Computed values

Q: What does PBE0-D3(BJ)//ωB97X-D3(BJ) give for the reactant complex of the gas-phase abstraction Ta(N(CH3)2)5 + OH → Ta(CH3NCH2)(N(CH3)2)4 + H2O (doublet) (remark: not checked against measurements)?
A: The enthalpy relative to the separated reactants at 298 K is -215.0 kJ mol⁻¹.

Task: estimate the r²SCAN-D4//ωB97X-D3(BJ) result for the reactant complex of the gas-phase abstraction Co(acac)2 + Cl → Co(CH3C(O)CHC(CH2)O)(acac) + HCl (quintet; acac: acetylacetonate) (remark: not checked against measurements).
Answer: enthalpy relative to the separated reactants at 298 K -191.4 kJ mol⁻¹